{"formula": "anatase TiO2 with 2 La for Ti and 2 F for O in 8 formula units", "case": "lowest arrangement found, stress-free, space group P-1, the ideal anatase cell's axes a ≤ b, single domain at 0 K and fixed strain", "xc": "LDA", "remark": "the same calculation in r2SCAN+rVV10 missed its lab check; the anatase cell is partly reconstructed", "large-signal permittivity along b over ±1 MV/cm": 54.5, "field-induced polarization along b at 1 MV/cm [μC/cm²]": 4.74, "b-axis energy storage density (ESD) at 1 MV/cm [J/cm³]": 2.33}
{"formula": "bare W(110) surface versus an amorphous Si3N4 surface with 4.3 NH2 per nm² and 4.3 NH per nm²", "case": "initial uptake of HfCl4 after the inhibitor 1,2,4-triazole (100 Pa; a layer with a one-molecule gap in each cell wherever it stays), at 10 Pa precursor", "xc": "transition-state theory on rev-vdW-DF2//r2SCAN+rVV10 (no better than guessing on published processes)", "remark": "this method missed its lab check on sticking probabilities; first steps on ideal surfaces, not a film's selectivity; one patch of a glass that a learned potential made; the slab has a lower form; this approach missed its lab check on selectivity; uptake on Si3N4 may be too high; uptake on W(110) may be too high", "orders of magnitude by which uptake on W(110) is faster than on Si3N4 at 150 °C": 0.0, "orders of magnitude by which uptake on W(110) is faster than on Si3N4 at 250 °C": 0.0, "orders of magnitude by which uptake on W(110) is faster than on Si3N4 at 350 °C": 0.0}
{"formula": "bare β-Si3N4(0001)", "case": "C atom (in C2H5O; bonded to 3 H and C) of reacted EtOH (split into C2H5O (on Si) and H (on N)), coverage 0.67 per nm²", "xc": "r2SCAN ΔSCF on r2SCAN+rVV10 geometries", "remark": "its lab check passed, but had no case like this; the surface is metastable, as it has a lower form; other products may be lower", "E_B(C 1s) (adsorbate-free surface E_vac = 0, calibrated to one experimental line) [eV]": 289.96}
{"formula": "gas-phase dissociation HfCl2(OiPr)⁻ → HfCl(OiPr) + Cl⁻", "xc": "ωB97M-V//ωB97X-D3(BJ)", "remark": "not checked against measurements; the spin-orbit correction may lower a closed shell slightly too much", "ΔE of dissociation at 0 K [eV]": 2.38}
{"formula": "interstitial H in amorphous In-Ga-Zn oxide (In:Ga:Zn = 3:1:1)", "case": "168-atom sample no. 8, Fermi level at the conduction band minimum, against ½H2", "xc": "r2SCAN", "remark": "a learned potential made the glass; the activation energy is too high, to judge by measurements", "combined formation (lowest) and long-range migration energy, E_f + E_b, in the +1 charge state [eV]": -0.18}
{"formula": "surface dissociation step CHCHCH* + * → CHCHC* + H* on Hf/N-terminated HfN(100)", "xc": "rev-vdW-DF2", "remark": "the program warned about an electronic state; a much lower path may exist", "TS C···H distance (bond cleavage) [Å]": 1.64, "transition-state imaginary-mode wavenumber with immobile slab atoms, sign dropped [cm⁻¹]": 896, "Bader charge on the adsorbate in the transition state (net) [e]": -1.27, "ΔE_ZPE‡ for the forward reaction [eV]": -0.13}
{"formula": "gaseous BI⁺", "case": "doublet, cation of: boron monoiodide", "xc": "ωB97X-D3(BJ)", "R_B–I [Å]": 1.954}
{"formula": "amorphous In-Ga-Zn-O (In:Ga:Zn = 3:1:2)", "case": "O atom (bonded to 2 In, 1 Ga and 1 Zn; to 2 In and 1 Ga without the defect; 4.00 Å from the defect) at interstitial H (charge -1; as H on metal; nearest metals In at 1.8 Å, In at 2.1 Å, Zn at 2.6 Å, Ga at 3.1 Å and In at 3.2 Å)", "xc": "r2SCAN", "remark": "not checked against measurements; a learned potential made the glass; usually not the lowest form at this charge; without the cell's charged background, about 0.2 eV higher per unit of positive charge; with the core hole its sign may differ", "initial-state oxygen 1s core-electron binding energy minus its mean value in the film without defects [eV]": 0.15, "initial-state chemical shift of the O 1s XPS binding energy from the same atom's defect-free value [eV]": 0.10}